With GGA-PBEsol, we obtain for the (101) surface plane of Mo4VSi3 (space group I4/mcm) (10.7 Å thick film) a theoretical VBM–CBM gap of 0.00 eV.
With GGA-PBEsol, we obtain for the (110) surface of Ti2RhS4 (space group C2/m) (9.7 Å film) a theoretical VBM–CBM gap of 0.00 eV.
With GGA-PBEsol, we obtain for the (11-20) surface of CuGePSe (space group R3m) (9.6 Å film) a theoretical VBM–CBM gap of 0.00 eV.
Calculations on Mg2Cd2SSe3 (space group Cm) with DD-PBE0 yield a theoretical VBM–CBM gap of 2.34 eV.